Calculated properties

Formula; Symmetry; Case; Method; Remark; Highest-frequency Γ mode without LO–TO splitting [cm⁻¹]
Al6GaP3As4; C2/m; -; r2SCAN; without LO-TO splitting; 309
MoCoN2; P6_3/mmc; in the CdMoN2 lattice; r2SCAN; without LO-TO splitting; 558
NaClF2; R-3m; -; PBEsol; without LO-TO splitting; 473
BiBa2Sb2; Immm; -; optB88-vdW; without LO-TO splitting; 116
LiRuF6; P312; +1% biaxial strain in the (11-20) plane; r2SCAN; without LO-TO splitting; 652
MoZrHf2N4; Pmmm; -; SevenNet-l3i5 (machine-learned potential); without LO-TO splitting; 511
L10 PtV; -; under uniaxial strain of +2% in the [001] direction; r2SCAN; without LO-TO splitting; 215
Rb2H2Se; C2/c; in the Rb2H2Te lattice; r2SCAN; without LO-TO splitting; 4302
AuCrTe4; P2/m; -; r2SCAN; "not the ground state; without LO-TO splitting"; 231
ZnPt2Mo; P4/mmm; in the MoRh2Zn lattice; r2SCAN; without LO-TO splitting; 253
Al3In2As4Sb; R3m; -; r2SCAN; without LO-TO splitting; 367
BaO4Br2; Ccce; -; rVV10; without LO-TO splitting; 684
CuAuBi3; P21/m; -; PET-OMat-S (machine-learned potential); without LO-TO splitting; 151
MgCa4Sr; P4/mmm; -; PBEsol; without LO-TO splitting; 195
CaIn2O4; Cmcm; +1.5% biaxial strain in the (100) plane; SevenNet-l3i5+D3(BJ) (machine-learned potential); without LO-TO splitting; 580
Na2GaAlO4; I-4; -; PET-MAD-S 1.6 (machine-learned potential); without LO-TO splitting; 777
Pt3W; P6_3/mmc; -; r2SCAN; without LO-TO splitting; 193
WC-type MoN; -; -; PBEsol; without LO-TO splitting; 511
Al3PtRu2; Cmmm; -; HSE03; without LO-TO splitting; 354
Al2Cu2Rh; P3m1; -; PET-MAD-S 1.6 (machine-learned potential); without LO-TO splitting; 378
full-Heusler SnPd2Lu; -; shear strain of +2.25% between the [001] and [110] directions; PBEsol; without LO-TO splitting; 149
Ni2Nb3Ta; Amm2; -; PBEsol; without LO-TO splitting; 256
BeMgSi2P4; I-4; -; PET-OMAD-S (machine-learned potential); without LO-TO splitting; 534
Y2AsSe; Pmmn; -; LDA; without LO-TO splitting; 231